Simulation summary

formula, symmetry, method, result
RbHTe, Amm2, r2SCAN+rVV10 shifted to the HSE06 gap, "long-wavelength refractive index 2.16; high-frequency dielectric constant 4.67; RI at 589 nm 2.43; zero-frequency electronic birefringence Δn(0) 0.785; optical anisotropy Δn (589 nm) 1.272; E_onset (direct absorption, α = 1/μm) 2.91 eV"
La3Ir2Ge4, C2/m, DFT (r2SCAN), "mean ε2 over 800–2500 nm (interband only, no Drude term) 28"